Calculated properties

Ga2STe in #123
functional: DFT-PBEsol
volume per atom: 21 Å3/atom

alpha-N in #205
functional: RPA@r²SCAN
ΔE relative to P63/mmc: -5.20 meV/atom

intermetallic Mo3Co2Cu3 in #155
functional: SCAN
remark: doubtful: it includes the strain energy of another functional's geometry
formation energy: 0.4 eV atom⁻¹

CsKZn2Sb2 (cesium potassium zinc antimonide) in #164
functional: DFT-PBEsol
remark: without LO-TO splitting
highest-frequency Γ mode without LO–TO splitting: 204 cm⁻¹

C4H6N4O3S2 in #2
functional: r²SCAN+D4
electron band mass: 2.99 m_0

Ru2MoNiAl4 in P4mm
functional: DFT-PBEsol
volume per atom: 13 Å3/atom

L12 Fe3Pt, -0.5% biaxial strain in the (111) plane
functional: DFT-PBEsol
density of states within about 0.2 eV of the Fermi energy: 1.117 states/eV per atom
mean magnitude of the group velocity on the Fermi surface: 3.194 10⁵ m/s
spin polarisation in the vicinity of the Fermi level: -43.74 %
highest spin moment of any atom: 2.672 Bohr magnetons
strain energy Es: 0.966 meV/atom
average of the two in-plane principal stresses (tension taken as positive): -1.822 GPa
expt.: unstrained Fe3Pt (Cu3Au type, Pm-3m): ordered moment 2.7 μB (for Fe, 4.2 K, atomically ordered)

BaCo2Ge (barium cobalt germanide) in #194
functional: SevenNet-l3i5 (machine-learned potential)
second-order elastic constant C44: 11.92 GPa
ν_VRH: 0.328

Pd2AlGe (palladium aluminum germanide) in #14
functional: DFT-r2SCAN
volume per atom: 16 Å3/atom

intermetallic Zr3Ga3Al2 in #47
functional: DFT-PBEsol
density of states within about 0.2 eV of the Fermi energy: 0.500 states/eV per atom

Hg6TeS5 in P31m
functional: PET-OMat-S+D3(BJ) (machine-learned potential)
second-order elastic constant C44: 8.80 GPa
ν_VRH: 0.394
longitudinal sound speed in the polycrystalline material: 2.983 km s⁻¹
transverse sound velocity vt of the polycrystalline aggregate: 1.246 km s⁻¹
Debye temperature from elastic constants: 139.2 K

intermetallic Ag5Au3 in #123
functional: AM05
remark: doubtful: it includes the strain energy of another functional's geometry
formation energy: 0.0 eV atom⁻¹

ScGaAl2O6 (scandium gallium aluminum oxide) in #164, +3% uniaxial strain along [0001]
functional: DFT-PBEsol
strain energy Es: 7.239 meV/atom
uniaxial stress σ (positive in tension): 8.046 GPa

intermetallic Nb3MoRu2 in #123, -1% biaxial strain in the (001) plane
functional: BEEF-vdW
volume per atom: 16 Å3/atom

intermetallic WCo2Zn in #123, -2.4% biaxial strain in the (001) plane, other dimensions held
functional: HISS+SOC
computed band gap: 0.0 eV

BrNiTe in #160
functional: r²SCAN+rVV10
remark: doubtful: a missing or small moment may come from starting with too little spin, or none
density of states within about 0.2 eV of the Fermi energy: 0.769 states/eV per atom
mean magnitude of the group velocity on the Fermi surface: 3.343 10⁵ m/s